DFT results

- MnPd8 [C2/m]: r²SCAN magnetic moment 0.75 Bohr magnetons per atom
- CsKNaSb [P-3m1]: HSEsol magnetic moment 0.00 Bohr magnetons per atom
- LaCo2AlO5 [P-1]: r²SCAN+U magnetic moment 0.00 Bohr magnetons per atom
- CoSbF6 [P3]: r²SCAN+U+rVV10 magnetic moment 0.00 Bohr magnetons per atom